DFT results

- Co2PtPd (space group Pmmm), spins alternating (010) planes: PBE magnetic moment 0.00 μB/atom
- Li₂FeMn₃O₈ (space group R3̄m, no. 166): r2SCAN magnetic moment 1.05 μB/atom
- YNi5 (space group P6/mmm): PBEsol magnetic moment 0.23 μB/atom
- Li₂Cr₃TeO₈ (space group R3̄m, no. 166), (101̄0) in-plane biaxial strain of +2.25%, no out-of-plane cell relaxation: mBJ magnetic moment 0.57 μB/atom
- CdCl2-type NiCl₂, at 4.5 GPa: LDA magnetic moment 0.67 μB/atom
- B2 CoSi: revPBE magnetic moment 0.26 μB/atom
- CuMnO₂ (space group P1̄, no. 2), at the lattice parameters of NaMnO₂: PBE magnetic moment 0.00 μB/atom
- NiZnTi₂O₆ (space group R3, no. 146), ε_[11̄00] = -2%, uniaxial: WC magnetic moment 0.20 μB/atom
- CeLaZn4 (space group Imm2), +1.5% biaxial strain in the (001) plane, other dimensions held: PBEsol magnetic moment 0.08 μB/atom
- Zr₂Fe₃Ge (space group P6₃/mmc, no. 194): PBE magnetic moment 0.66 μB/atom
- Cr2PbGeI2, sheet, +0.5% biaxial strain in its plane: PBE magnetic moment 1.36 μB/atom
- Pb₂TiTaO₆ (space group P4/mmm, no. 123): LDA (remark: doubtful) magnetic moment 0.00 μB/atom